First-principles data

DFT-HSE06 gives an O vacancy near the interface of SiO2 on Si3N4 (1.4 Å into the amorphous SiO2 from interface 2, at a site bonded to 2 Si) (remark: one site in one model; a metastable level; the defect moves or rebonds away from this site; this method missed its lab check; includes rebonding) a vertical level above valence band of amorphous Si3N4 (charge +1 to 0) of 3.71 eV, a relaxation energy after the vertical transition (charge +1 to 0) of 3.62 eV and a mass-weighted displacement ΔQ between the charge states (+1/0) of 13.8 amu^½ Å.